- Cd1 Ge1 Ra1 [P6$_3$/mmc]: r²SCAN states at Fermi level with spin-orbit coupling 0.10 per eV per atom
- Na3Pa2TiSe6 [C2/m]: r²SCAN states at Fermi level with spin-orbit coupling 0.38 per eV per atom
- Au2 Ba1 Ge1 Sn1 [P4/nmm]: r²SCAN states at Fermi level with spin-orbit coupling 0.44 per eV per atom
- Cu1 O8 Pu2 Tl1 [Cmmm]: r²SCAN states at Fermi level with spin-orbit coupling 0.13 per eV per atom
- Ir1 Ni2 Si1 [P4/mmm]: r²SCAN states at Fermi level with spin-orbit coupling 0.47 per eV per atom, cohesive energy with spin-orbit coupling 5.43 eV/atom
- CoPtSnO6 [P42nm]: r2SCAN+U states at Fermi level with spin-orbit coupling 0.24 per eV per atom
- Sc3Ag2Sn4 [C2/m]: r²SCAN states at Fermi level with spin-orbit coupling 0.42 per eV per atom
- Au1 Sc4 Se2 Te1 [P2/m]: r²SCAN states at Fermi level with spin-orbit coupling 0.55 per eV per atom
- Ca1 F11 Hf2 [Ibam]: r²SCAN states at Fermi level with spin-orbit coupling 0.73 per eV per atom, cohesive energy with spin-orbit coupling 5.44 eV/atom
- Au1 Ir1 Zr2 [Amm2]: r²SCAN states at Fermi level with spin-orbit coupling 0.59 per eV per atom
- TaRu6Al5 [Cmmm]: r²SCAN states at Fermi level with spin-orbit coupling 0.68 per eV per atom, cohesive energy with spin-orbit coupling 5.93 eV/atom
- Hf3 Ni2 Zn1 [P4/mmm]: r²SCAN states at Fermi level with spin-orbit coupling 0.87 per eV per atom, cohesive energy with spin-orbit coupling 5.10 eV/atom
- Ba2 Fe1 Ir3 O12 [R$\bar{3}$m]: r²SCAN states at Fermi level with spin-orbit coupling 0.29 per eV per atom
- C3 Sc2 W1 [Pbam]: r²SCAN states at Fermi level with spin-orbit coupling 0.36 per eV per atom, cohesive energy with spin-orbit coupling 6.87 eV/atom
- Mn1 Pd1 Pt1 Sc1 [Pmmm]: r²SCAN states at Fermi level with spin-orbit coupling 0.48 per eV per atom
- Np3 O12 Pb1 Tl2 [R$\bar{3}$m]: r²SCAN states at Fermi level with spin-orbit coupling 0.53 per eV per atom
- C14 Laves phase DyOs$_2$: r²SCAN states at Fermi level with spin-orbit coupling 0.95 per eV per atom
- Ru1 Te2 Y6 [P$\bar{6}$2m]: r2SCAN+rVV10 states at Fermi level with spin-orbit coupling 0.80 per eV per atom
- Al1 Bi2 Ti6 [P$\bar{6}$2m]: r²SCAN states at Fermi level with spin-orbit coupling 0.25 per eV per atom
- CaRuIrGa2 [P4/nmm]: r²SCAN states at Fermi level with spin-orbit coupling 0.46 per eV per atom
- Mg3Pd2PtGa3 [P-62m]: r²SCAN states at Fermi level with spin-orbit coupling 0.26 per eV per atom
- C3 Sn2 Ti5 [R$\bar{3}$m]: r²SCAN states at Fermi level with spin-orbit coupling 0.33 per eV per atom
- Au1 Bi1 Pd2 [P4/mmm]: r²SCAN states at Fermi level with spin-orbit coupling 0.55 per eV per atom
- Cr5 Ir1 [P4/mmm]: r²SCAN states at Fermi level with spin-orbit coupling 0.77 per eV per atom, cohesive energy with spin-orbit coupling 3.95 eV/atom
- Cu1 Ni1 Ru1 Ta1 [Pmmm]: r²SCAN states at Fermi level with spin-orbit coupling 0.18 per eV per atom, cohesive energy with spin-orbit coupling 5.75 eV/atom
- Au1 Ca1 In6 [P4/mmm]: r²SCAN states at Fermi level with spin-orbit coupling 0.28 per eV per atom
- Rh4 Sc3 Sn1 [R$\bar{3}$m]: r²SCAN states at Fermi level with spin-orbit coupling 0.76 per eV per atom
- Bi2 Co1 La6 [Amm2]: r2SCAN+rVV10 states at Fermi level with spin-orbit coupling 0.65 per eV per atom
- BaLaIr [P-3m1]: r2SCAN+rVV10 states at Fermi level with spin-orbit coupling 0.62 per eV per atom
- C1 Sb1 Sn1 Y4 [Cmcm]: r²SCAN states at Fermi level with spin-orbit coupling 0.58 per eV per atom
- AgBiO$_3$ (silver bismuthate) [C2/m]: r²SCAN states at Fermi level with spin-orbit coupling 0.08 per eV per atom
- BiSc4N2S [P-6m2]: r²SCAN states at Fermi level with spin-orbit coupling 0.53 per eV per atom